First-principles data

crystal  space group  system  functional  remark  formation enthalpy [eV]
AgS₂  P2/c, monoclinic  neutral O in an interstitial position (Oᵢ), 24-site supercell, μ_S at the S-rich limit  DFT (LDA)  doubtful: it includes the strain energy of another functional's geometry  -1.44